Computed values

NbRhPb (space group F-43m); PBEsol (remark: doubtful); average high-frequency dielectric constant: 25.78; directionally averaged long-wavelength refractive index: 5.077
K3OI (space group Pm-3m); PBEsol; theoretical VBM–CBM gap: 1.08 eV
tetragonal TiIrRhIn (space group I-4m2); HSE06; theoretical VBM–CBM gap: 0.00 eV
TaAgPd (space group Ama2); SevenNet-0 (machine-learned potential); bulk modulus B0: 156 GPa